When an ordered monolayer of the carboxylic acid C19H38O2 (R-COOH → RCOO* + ½ H2, R = octadecyl) on bare Al(111) (3.63 molecules per nm², 1 per cell) is calculated with rev-vdW-DF2 (remark: this kind of calculation missed its lab check; such tilts were far too large), the chain tilt with respect to the substrate normal is 49 degrees. We ran rev-vdW-DF2 on an ordered monolayer of the sulfonic acid C10H5F17O3S (R-SO3H → RSO3* + H*, R = 1H,1H,2H,2H-perfluorodecyl, H* on a surface anion) on bare β-Ga2O3(010) (1.46 molecules per nm², 1 per cell) (remark: this kind of calculation missed its lab check; such tilts were far too large) and found that its chain tilt with respect to the substrate normal is 71 degrees. When an ordered monolayer of the thiol C11H25NS (R-SH → RS* + ½ H2, R = 11-aminoundecyl) on bare Co(0001) surface (1-molecule cell, 4.76 molecules/nm²) is calculated with rev-vdW-DF2 (remark: this kind of calculation missed its lab check; such tilts were far too large), the chain tilt with respect to the substrate normal is 37 degrees. We ran rev-vdW-DF2 on an ordered monolayer of the phosphonic acid C12H24F3O3P (R-PO(OH)2 → RPO3H* + ½ H2, R = 12,12,12-trifluorododecyl) on bare Pt(111) surface (1-molecule cell, 3.75 molecules/nm²) (remark: this kind of calculation missed its lab check; such tilts were far too large) and found that its chain tilt with respect to the substrate normal is 47 degrees. We ran rev-vdW-DF2 on an ordered monolayer of the carboxylic acid C12H24O3 (R-COOH → RCOO* + ½ H2, R = 11-hydroxyundecyl) on bare Rh(111) surface (1-molecule cell, 5.36 molecules/nm²) (remark: this kind of calculation missed its lab check; such tilts were far too large) and found that its chain tilt with respect to the substrate normal is 12 degrees. When an ordered monolayer of the alkyne C12H5F17 (R-C≡CH → RCC* + ½ H2, R = 1H,1H,2H,2H-perfluorodecyl) on bare Ni(111) (3.21 molecules per nm², 1 per cell) is calculated with rev-vdW-DF2 (remark: this kind of calculation missed its lab check; such tilts were far too large), the chain tilt with respect to the substrate normal is 44 degrees.